Q: What does Quantum ESPRESSO (PBE) give for 8 µm of 2H-SiC, doped to 2e15 cm⁻³ (remark: an upper limit)?
A: The log10 of the tunneling current at the breakdown voltage is -20 A/cm².

Q: What does Quantum ESPRESSO (PBE) give for a wurtzite (2H) BP layer 20 µm thick with a dopant density of 4 × 10^15 cm^-3 (remark: an upper limit)?
A: The log10 of the tunneling current at the breakdown voltage is -20 A/cm².